First-principles data

CH2CHCH2-precovered Ir(211) (1.8 CH2CHCH2 per nm²) with adsorbed OH, periodic surface cell of 1.09 square nanometres
functional: RPBE//rev-vdW-DF2
remark: the same calculation in rev-vdW-DF2 missed its lab check on clean surfaces
formation energy ΔE_f with respect to gaseous H2O and H2: -0.14 eV
change in E_ads with respect to the pristine surface (positive = less strongly bound): 0.15 eV

near-interface iron interstitial in SiO2/Si(001) model 2, 1.5 Å into the Si from interface 1, bonded to 4 O at charge +2, bonded to 6 Si at charge -2, Fermi level at the VBM of Si, against bcc Fe
functional: HSE06
remark: one site in one model; includes a wider rearrangement of the stack; the defect moves or rebonds away from this site; its depth differs with its charge; a hybrid's energy for a metal is a doubtful reference; not checked against measurements
formation energy for a defect charge of +2: 0.90 eV

CO-precovered Mo(110) (10.7 CO per nm²) with adsorbed CH3CHI, periodic surface cell of 1.12 square nanometres
functional: r2SCAN+rVV10//rev-vdW-DF2
remark: the same calculation in rev-vdW-DF2 missed its lab check on clean surfaces; the layer rearranges into a higher form than its reference, and a lower one may exist; an adsorbed state may be short-lived
E_f [CH4(g)/HI(g)/H2(g) reference]: 2.20 eV

interstitially incorporated O close to where the SiO2 film meets the 4H-SiC(11-20) substrate, 1.7 Å into the 4H-SiC from interface 2, bonded to 3 Si at charge +2, bonded to 1 C + 1 Si at charge -2, Fermi level at the VBM of 4H-SiC, against O2 molecules
functional: HSE06
remark: one site in one model; not checked against measurements
formation energy for a defect charge of 0: -1.44 eV

Me-amd adsorbed on Ru(10-15) precovered with 23.6 B per nm², 1.35 nm² cell, Me-amd: N,N'-dimethylacetamidinate
functional: optB88-vdW//rev-vdW-DF2
remark: the same calculation in rev-vdW-DF2 missed its lab check on clean surfaces; the surface itself rearranges; the layer rearranges into a higher form than its reference, and a lower one may exist; the search may have missed a lower arrangement of the layer
E_f [CH4(g)/NH3(g)/H2(g) reference]: 0.98 eV
change in E_ads with respect to the pristine surface (positive = less strongly bound): -0.84 eV

Cu(CH3C(O)CHC(CH2)O)(P(CH3)3) adsorbed on Al/Cu-terminated θ-CuAl2(101)
functional: r2SCAN+rVV10//rev-vdW-DF2
remark: the same calculation in rev-vdW-DF2 missed its lab check; some starts fell apart, so it may be short-lived
formation energy referenced to solid Cu and gas-phase CH4, H2O, PH3 and H2: 5.02 eV

Rh(C2H4)2Cp adsorbed on Rh(211) precovered with 7.9 NH per nm², periodic surface cell of 1.78 square nanometres
functional: r2SCAN+rVV10//rev-vdW-DF2
remark: the same calculation in rev-vdW-DF2 missed its lab check on clean surfaces; the slab's lower magnetic state isn't used
formation energy (against Rh(C2H4)2Cp(g)): -1.07 eV